DFT (r2SCAN) gives an In atom (bonded to 6 O; 3.49 Å from the defect) at interstitial H (charge +1; as a hydroxyl; nearest metals In at 2.5 Å, In at 2.7 Å, In at 2.9 Å, In at 3.2 Å and In at 3.3 Å) in amorphous In-Ga oxide (In:Ga = 3:1) (remark: such values missed their lab check, which had only other elements; a learned potential made the glass) a ¹¹⁵In quadrupole coupling C_Q (eQV_zz/h) of 188 MHz and a quadrupole asymmetry parameter η of 0.78.
HSE06 on r²SCAN geometries gives an In atom (bonded to 4 O and 1 H; to 5 O without the defect; 2.02 Å from the defect) at an O vacancy holding one H (charge -1; as H on metal; the missing O was bonded to 3 In; nearest metals In at 2.0 Å, In at 2.1 Å, In at 2.3 Å, In at 3.1 Å and In at 3.3 Å) in amorphous In-Ga-Zn oxide (In:Ga:Zn = 4:1:1) (remark: such values missed their lab check, which had only other elements; a learned potential made the glass; metals trap two of the electrons, and in HSE06 such forms are almost never as stable as charge +1; includes a lasting rearrangement of the glass) a ¹¹⁵In quadrupole coupling C_Q (eQV_zz/h) of 312 MHz.
LAK on r²SCAN geometries gives an In atom (bonded to 6 O at 2.13 to 2.27 Å) in amorphous InGaZnO_x (In/Ga/Zn molar ratio 10/1/1) (quenched sample no. 6, free of defects) (remark: such values missed their lab check, which had only other elements; a learned potential made the glass) a ¹¹⁵In quadrupole coupling C_Q (eQV_zz/h) of -128 MHz.
LAK on r²SCAN geometries gives an In atom (bonded to 5 O; 3.11 Å from the defect) at interstitial H (charge -1; as a hydroxyl; nearest metals In at 2.8 Å, In at 2.9 Å, Ga at 2.9 Å, In at 3.0 Å and In at 3.1 Å) in amorphous In-Ga oxide (In:Ga = 2:1) (remark: such values missed their lab check, which had only other elements; a learned potential made the glass; metals trap two of the electrons, and in HSE06 such forms are almost never as stable as charge +1; includes a lasting rearrangement of the glass) a ¹¹⁵In quadrupole coupling C_Q (eQV_zz/h) of 328 MHz.